When interstitial O in amorphous InGaZnO4 (charge -2, as an oxide ion, with O bonded to Zn at 1.90 Å, Ga at 1.91 Å, Ga at 1.97 Å) is calculated with r²SCAN (remark: a learned potential made the glass), the harmonic wavenumber of the highest localised defect vibration (host immobilised) is 608 cm⁻¹ and the Bader charge of that O is -1.31 e.
We ran LDA on rescaled PBEsol geometries on the (1 1 1) facet of NiSi₂ (fluorite structure, unreconstructed, terrace ending in a whole Si-Ni-Si layer) (remark: not checked against measurements) and found that its vacuum work function is 4.70 eV.
We ran rev-vdW-DF2 on adsorbed cyclo[C(CH₂)CHCHCHCH] on the Ni-terminated δ-Ni₂Si(100) surface (axes b < a < c) (remark: this method missed its lab check) and found that its ΔE_ads (negative for stable adsorption) is -2.74 eV and its E_f (vs. CH₄(g), H₂(g)) is 5.10 eV.
When a wurtzite Al₀.₈₆Sc₀.₁₄N(0001) film sandwiched between two Mo(111) electrodes under short-circuit boundary conditions (8 cation planes thick, ordered alloy with zigzag chains of the rarer cation, bcc Mo strained to fit the film, abrupt single-domain model) is calculated with TASK on r²SCAN+rVV10 geometries (remark: the same calculation in HSE06 missed its lab check; the electrode is strained by up to 5.8%), the conduction-band offset from the electrode Fermi level (P away from the interface) is 2.06 eV, the n-type Schottky barrier with polarisation pointing towards the interface is 1.78 eV, the hole barrier height for polarization directed away from the interface is 2.47 eV and the φ_Bp at the interface where P points from the film into the electrode is 2.75 eV.
When the aqueous cleavage of the Sn-O bond of Sn(OH)3-OGa(OH)2(H2O) (a cluster model of an oxide of In, Ga, Zn or Sn, such as IGZO or ITO) by HF2⁻ (3 further explicit waters, etchant at 1 mol/L, an alternative to the lowest path found, a path on which the metal first binds the new group) is calculated with LC-ωPBE-D3(BJ)/SMD//B3LYP-D4 (remark: this method missed its lab check; the metal has fewer neighbors than in many solids, so may react far more easily than its film; the metal may hold too few waters; ωB97M-V's barriers on metals are below measured ones; forms with a further bridge, which can be much lower, were left out), the activation free energy at 25 °C (largest rise from the reactants or any earlier minimum) is 54.8 kJ/mol.
We ran r²SCAN on Ga on Si's site at the stacking fault on (001) in TiSi2 (space group Fddd) (with a shift of 1/4[110], axes b < a < c) and found that its gallium Bader net charge at the nearest site to the fault plane is -0.27 e, its shortest interatomic distance from Ga at the site adjacent to the fault plane (closest site) is 2.568 Å, its gallium Bader net charge away from the fault (bulk-like site) is -0.28 e, its d_NN(Ga) far from the fault is 2.559 Å and its relaxation volume far from the fault is 3.4 Å^3.
When the reaction O-H* + benzaldehyde → O-(benzaldehyde·H)* on amorphous SiO2 with 4.1 OH per nm² (1.45 nm² cell) is calculated with r²SCAN+rVV10 (remark: not checked against measurements; one patch of a glass that a learned potential made; the slab has a lower form), the adsorbed-product state energy with respect to the isolated reactants (with annealing of the surface) is -0.96 eV.
When the reaction HfCpCl3 → C5H4Cl3Hf* + H* (by C-H scission; HfCpCl3 = trichloro(cyclopentadienyl)hafnium) at a full inhibitor layer of acetic acid (bound by AcOH → C2H3O2* + ½ H2; 7.4 per nm²) on bare W(110) (1.48 nm² cell, gas at 10 Pa) is calculated with transition-state theory on r²SCAN+rVV10 (remark: not checked against measurements; from a constrained structure, not a true saddle; the inhibitors move aside, over an unknown barrier; with estimated vibrations), the log10 of the frequency factor for reaction of the adsorbed molecule in s⁻¹ at 250 °C is 12.2 and the log10 of the rate constant from the adsorbed state in s⁻¹ at 250 °C is -38.5.
When a surface Ru atom (bonded to H and 9 Ru, and to C of the adsorbate; 1.1 Å below the adsorbate-free surface's top heavy atom) beside intact adsorbed CoCp2 on Ru(0001), with a quarter layer of O in hcp hollows (2×2) (coverage 0.99 per nm²) is calculated with r²SCAN on r²SCAN+rVV10 geometries, the ground-state QTAIM charge of Ru is 0.03 e and the QTAIM charge of Ru in the presence of the core hole, including the hole's charge is -0.26 e.
We ran r²SCAN+SOC on CsCl-type OsAl (remark: not checked against measurements) and found that its areal ballistic conductance for transport normal to the (001) plane is 1.20 ×10¹⁵ S/m², its areal ballistic conductance for transport normal to the (110) plane is 1.24 ×10¹⁵ S/m², its areal ballistic conductance for transport normal to the (111) plane is 1.24 ×10¹⁵ S/m² and its ⟨G/A⟩ in the ballistic limit, averaged over all plane normals is 1.23 ×10¹⁵ S/m².
When an In atom (bonded to 5 O; 3.76 Å from the defect) at an O vacancy holding one H (charge -1; as H on metal; the missing O was bonded to 2 In and 2 Zn; nearest metals Zn at 1.5 Å, Zn at 2.1 Å, In at 2.5 Å, In at 2.5 Å and In at 2.9 Å) in amorphous In-Ga-Zn-O (In:Ga:Zn = 2:1:1) is calculated with r²SCAN (remark: not checked against measurements; a learned potential made the glass; it may ionize in a larger cell; metals trap two of the electrons, and in HSE06 such forms are almost never as stable as charge +1; includes a lasting rearrangement of the glass; without the cell's charged background, about 0.2 eV higher per unit of positive charge; with the core hole its sign may differ), the initial-state chemical shift of the In 1s binding energy from its mean in the defect-free film is -0.24 eV and the initial-state ΔBE(In 1s) vs. the same atom without the defect is -0.03 eV.
We ran PBE0-D3(BJ)//ωB97X-D3(BJ) on gas-phase negative ion formation via e⁻ + MoOBr₂ → MoBr₂⁻ + O (remark: not checked against measurements) and found that its 0 K thermochemical threshold energy is 3.83 eV.